At the ωB97X-D3(BJ) level, gaseous Sc((CH3)3CNH)Br2 shows a net dipole moment of 5.25 D. At the ωB97X-D3(BJ) level, gaseous WH(PH2)Cp2 shows a net dipole moment of 4.06 D. According to ωB97X-D3(BJ), gaseous Ir(NH2)F5 has a net dipole moment of 5.92 D. At the ωB97X-D3(BJ) level, gaseous Rh(chd)Br (chd: 1,3-cyclohexadiene) shows a net dipole moment of 5.89 D. According to ωB97X-D3(BJ), gaseous Ir(CH3CH(CH3)O)(CO)3 has a net dipole moment of 0.52 D.